Calculated properties

Ru(0001)-(2×2) with 0.25 ML of O in hcp sites, surface Ru atom (bonded to H and 9 Ru; 1.2 Å below the adsorbate-free surface's top heavy atom) beside intact adsorbed Pt(MeCp)Me3, adsorbate coverage of 0.99 per nm²
functional: RPBE ΔSCF on r²SCAN+rVV10 geometries
remark: its lab check passed, but had no case like this; partly dissociated, with a bond stretched by over 18%
core-level Ru 3d5/2 binding energy (from the Fermi level, calibrated to one measured line): 279.63 eV
core-level Ru 3d5/2 binding-energy shift (relative to the substrate's own line): -0.37 eV